| Formula | System | Functional | Remark | Result |
|---|---|---|---|---|
| amorphous HfO₂ with a surface F density of 6.7 nm⁻² | reaction MoF6 → MoF5* + F* (with one of the surface's O pulled off it and onto the Mo in the product's settled form), 1.19 nm² cell, gas at 10 Pa | transition-state theory on rev-vdW-DF2//r2SCAN+rVV10 | this method missed its lab check on sticking probabilities; includes a rearrangement of the surface; one patch of a glass that a learned potential made; the product can fall back, so it assumes a further step that takes 1 s; the slab has a lower form | log10 of the net rate per site in s⁻¹ at 150 °C, ignoring competing reactions 4.2; log10 of the net rate per site in s⁻¹ at 250 °C, ignoring competing reactions 4.0; log10 of the net rate per site in s⁻¹ at 350 °C, ignoring competing reactions 1.7; log10 of the net rate per site in s⁻¹ at 450 °C, ignoring competing reactions -0.2 |
| gaseous SF3Cl | name: chlorotrifluorosulfur | binary-encounter-Bethe (BEB) theory on Hartree-Fock orbitals with an ωB97M-V threshold | not checked against measurements | total electron ionization cross section at 200 eV 7.08 Å²; total electron ionization cross section at 500 eV 4.54 Å²; total electron ionization cross section at 1000 eV 2.85 Å² |
| breakup of the free negative ion ReBr₃⁻ into ReBr₂⁻ and Br fragments | - | ωB97M-V//ωB97X-D3(BJ) | not checked against measurements | ΔE of dissociation at 0 K 2.87 eV |
| amorphous AlN network | reaction Al-N + NH3 → Al-NH2 + H-N of one molecule with one Al-N bond, at one 1.86 Å bond picked for a low product, with the attacked Al bonded to 4 N, and the leaving N to 4 Al at angles of 94°, 101° and 139° to the bond, before the molecule comes | r2SCAN+rVV10 | a learned potential made the glass | net charge on the attacked Al by Bader partitioning 2.39 e; Bader charge on the leaving N atom -2.36 e |